Within r²SCAN+U, tetragonal WMo₂O₆ (P4₂/mnm, tetragonal) is found to have a calculated Kane energy parameter of the lowest vertical band-to-band transition of 0.00 eV, a calculated offset of the absorption edge above Eg of 0.43 eV, an optical birefringence at 589 nm of 0.106 and a refractive index n (λ = 589 nm) of 3.38.
orthorhombic Pd₇Zn₈ (Immm, orthorhombic) (spin-orbit: if heavy) was studied in phonons alone in r²SCAN, at 300 K, where its ρph(300 K) from r2SCAN with any SOC correction equals 5.92 μΩ cm and its electronic mean free path ℓ at T = 300 K from r²SCAN, with any spin–orbit coupling correction included equals 22.7 nm.
monoclinic Ca₅Sm₂Rh (P2₁/m, monoclinic) was studied in PBEsol, where its formation energy per atom equals -0.15 eV atom⁻¹.
cubic BiRhTe (P2₁3, cubic) was studied in r²SCAN+rVV10, where its shear elastic modulus equals 61 GPa and its Young's modulus equals 155 GPa.
Within r²SCAN+U, orthorhombic CoSnTa₂O₈ (Cmmm, orthorhombic) is found to have a V/N of 11.6 Å³/atom.
Within r²SCAN+rVV10, Nb5Sn2Te2 (C2/m) is found to have a V/N of 21.2 Å³/atom.
Within r²SCAN+rVV10, tetragonal TlGeTe₂ (P4̄2₁m, tetragonal) is found to have a magnetic moment per atom of 0.00 Bohr magnetons per atom.
Within r²SCAN, rhombohedral La₃Cu₃BiSb₃ (R3m, rhombohedral) is found to have a calculated band gap of 0.00 eV.
monoclinic SrGd₃Ti₄O₁₂ (Pm, monoclinic) was studied in r²SCAN, where its magnetic moment per atom equals 0.90 Bohr magnetons per atom.
TiNbVB6 (P-6m2) was studied in r²SCAN, where its formation energy per atom equals -0.88 eV atom⁻¹.
monoclinic CaDy₃CrMn₃B₁₆ (Pm, monoclinic) was studied in r²SCAN, where its shear elastic modulus equals 195 GPa and its Young's modulus equals 432 GPa.
triclinic HgAlSi₅As₃ (P1, triclinic) was studied in r²SCAN+rVV10, where its shear elastic modulus equals 48 GPa and its Young's modulus equals 121 GPa.
The (100) surface of Ge2As2S7 (Pna21) was studied in r²SCAN, where its surface energy σ equals 0.23 J m-2.
cubic Sc₂NiCu (Fm3̄m, cubic) was studied in r²SCAN+rVV10, where its ρ_calc equals 5.48 g/cm³, its E_hull (compound itself excluded from the hull) equals 5 meV per atom, its E_coh per atom equals 4.73 eV atom⁻¹ and its density of states at the Fermi level equals 0.68 per eV per atom.
Within strained cells' stresses (r²SCAN), HfSnTe3 (Fddd) (temperature: 600, bands: hse06, carriers: holes, doping: 19) is found to have a longitudinal (P-wave) modulus fed into AMSET of 50 GPa.
tetragonal Pd₂AuZn (P4/mmm, tetragonal) was studied in r²SCAN, where its V/N equals 15.1 Å³/atom.
a tetragonal Y₂ScAlO(110) slab (P4/mmm, tetragonal) was studied in r²SCAN, where its work function φ equals 2.74 eV.
Within r²SCAN, an orthorhombic CdBe₃Se₄(210) slab (Pmn2₁, orthorhombic) is found to have a surface energy σ of 0.39 J m-2.
Within r²SCAN, orthorhombic ZnBe₇O₈ (Cmc2₁, orthorhombic) is found to have a V/N of 7.4 Å³/atom.
Within r²SCAN, Ta6O (Fddd) is found to have a formation energy per atom of -0.62 eV atom⁻¹.
chalcopyrite copper aluminum disulfide (I4̄2d, tetragonal) (wavelength: 355, thickness: 2000, diameter: 80, bias: 5, gap: HSE06, bands: semilocal) was studied in AMSET (on r²SCAN's bands), where its μe in the photodiode equals 259.9 cm2/V·s and its hole mobility in the photodiode equals 32.7 cm2/V·s.
orthorhombic MgFe₂PdO₆ (Pna2₁, orthorhombic) was studied in r²SCAN+U, where its bulk elastic modulus equals 141 GPa.
Within phonons at Γ and the response to a field (r²SCAN+rVV10), monoclinic PbS₂ (lead(IV) sulfide) (P2, monoclinic) (temperature: 300, bands: hse06, carriers: holes, doping: 19) is found to have an ε_static as supplied to AMSET of 51.8 and an effective polar-mode energy Epo of 24 meV.
tetragonal NiAlSi (P4/nmm, tetragonal) was studied in r²SCAN, where its polarization contrast in reflectance at 800 nm equals 1 points.